Simulation summary

B2CaS4 in Cc by HSE06 → theoretical Eg^dir 3.84 eV, theoretical band gap with SOC 3.55 eV
MnPd14Te in Amm2 by r²SCAN → mean Mn Bader volume 10.7 Å3, mean Pd Bader volume 15.5 Å3, mean Te Bader volume 18.0 Å3
Ag3TaTe4 in P-43m by r2SCAN+rVV10 → me* (DOS) 2.4 m₀, NC (300 K) 9.1e+19 cm⁻³, energy separation to the next conduction band 0.36 eV, hole effective mass 0.58 m₀, hole density-of-states effective mass 1.4 m₀, 300 K effective density of valence-band states NV 4.2e+19 cm⁻³
Y2Pt9Bi in P4/mmm by r²SCAN → Y 4d projected DOS at the Fermi level (states/eV per Y atom) 0.12, Pt 5d projected DOS at the Fermi level (states/eV per Pt atom) 0.49, Bi 6s projected DOS at the Fermi level (states/eV per Bi atom) 0.013, Bi 6p projected DOS at the Fermi level (states/eV per Bi atom) 0.17
FrGdCdTe3 in Cmcm by r2SCAN+rVV10 → shortest Cd–Te bond length 2.79 Å, shortest Gd–Te bond length 3.14 Å, shortest Fr–Te bond length 3.88 Å
C5Ti5W in C2/m by r²SCAN → real part of the dielectric constant at a wavelength of 633 nm -0.48, imaginary part of the relative permittivity at 633 nm 18
CaIn6Ni4 in I-42m by r²SCAN → plasma energy 2.29 eV, vF,rms 2.78 ×10⁵ m/s, product of resistivity and mean free path 27.4 ×10⁻¹⁶ Ω m², lowest free-carrier plasma energy 2.19 eV, largest principal plasma frequency 2.34 eV, resistivity–mean free path product along the best axis 26.7 ×10⁻¹⁶ Ω m²
Bi2NiO6Ti in P21/c by r2SCAN+U → average volume per atom 12.0 Å³/atom
Ga4LaPt2Rh in R-3m by r²SCAN → mean La Bader volume 23.2 Å3, mean Rh Bader volume 16.1 Å3, mean Pt Bader volume 22.7 Å3, mean Ga Bader volume 14.4 Å3
M-Nb2O5 in I4/mmm by r²SCAN → conduction-band effective mass 0.56 m₀ [expt.: Nb2O5 (α): electron mass 4 m_e (oxygen-deficient, n-type, Seebeck effect)]
BaTbMn2O6 in P21/c by HSE06 (remark: 4f levels left out) → theoretical single-spin-channel band gap 4.28 eV
CaCo2F8Mg in Cmmm by r2SCAN+U → magnitude of CQ(Mg) 2.41 MHz, highest nuclear quadrupole resonance frequency of magnesium 0.680 MHz, cobalt electric field gradient (Vzz) -9.43 ×10²¹ V/m², Co quadrupolar asymmetry parameter ηQ 0.14, magnitude of CQ(Co) 95.8 MHz, highest nuclear quadrupole resonance frequency of cobalt 20.5 MHz
Ca7CuO12Pt2 in C2 by r²SCAN → elastic constant C44 46.3 GPa, elastic constant C55 65.9 GPa, elastic constant C66 62.3 GPa, elastic constant C15 27.4 GPa, elastic constant C25 -2.7 GPa, elastic constant C35 9.1 GPa
As2BeK2Mg in Ibam by r²SCAN → me* (DOS) 0.21 m₀, NC (300 K) 2.4e+18 cm⁻³, energy separation to the next conduction band 0.02 eV, hole effective mass 0.71 m₀, hole density-of-states effective mass 2.2 m₀, 300 K effective density of valence-band states NV 8e+19 cm⁻³
Ga6PtSr in P4/mmm by r²SCAN → nearest-neighbour Ga–Ga distance 2.48 Å, shortest Pt–Ga bond length 2.58 Å, shortest Sr–Ga bond length 3.33 Å
Pt7Ga2Sn in I4/mmm, 119Sn Mössbauer spectrum by r²SCAN → Sn IS vs. CaSnO3 or SnO2 1.24 mm/s, tin quadrupole splitting Δ 0.15 mm/s, tin electric field gradient (Vzz) -1.77 ×10²¹ V/m², Sn quadrupolar asymmetry parameter ηQ 0.00